First-principles data

At the rev-vdW-DF2 level, the band of the O-H stretch of weakly hydrogen-bonded OH bonded to Si (3 modes per cell) at the reacting site after the step O-SiMe3* + WF6 → O-WF5* + SiMe3F (earlier: SiMe3(NMe2) binds at O-H and loses NMe2 as HNMe2) on α-cristobalite SiO2(101) slab bearing 4.9 single silanols (≡Si-OH) per square nanometer of surface (in-plane cell area of 1.6 nm²) (remark: not checked against measurements; the product may have lower forms) shows an infrared intensity (per cell, field normal to the surface) of 64 km/mol.